Simulation summary

crystal; space group; case; method; calculated lowest direct band-gap energy E_dir [eV]
HgPF6Br; P1; 2D sheet, 2L; HSE06+D3; 1.139
GaAlAsSb (010); Pmm2; 18.8 Å thick film; DFT-PBEsol; 0.795
orthorhombic cesium permanganate (001); -; 7.9 Å thick film; DFT-HSE06; 3.787
ULa2O6; P-3m1; -; DFT-HSE06; 3.591